rev-vdW-DF2 run on reaction Ru(Me-amd)2(CO)2* → Ru(Me-amd)2(CO)* + CO* on Ru(0001) precovered with 12.6 Si per nm², 1.59 nm² cell, Me-amd: N,N'-dimethylacetamidinate (remark: the layer has a lower arrangement that the search missed; the surface itself rearranges; the layer rearranges into a lower form than its reference; the search may have missed a lower arrangement of the layer; DFT didn't follow the whole path) finished: Ru-C distance in the transition state (breaking bond) = 3.10 Å, magnitude of the transition state's imaginary frequency (rigid slab) = 53 cm-1, net Bader charge on the adsorbate in the transition state = -2.04 e, zero-point correction to the forward barrier = -0.02 eV